Calculated properties

## TaNbW2O8 [Cmm2]
r2SCAN meta-GGA results
longest O–X distance (X = first-shell neighbor): 2.132 Å

## cubic perovskite BaMoO3 [Pm-3m]
r2SCAN+rVV10 results
volume per atom: 13.1 Å^3/atom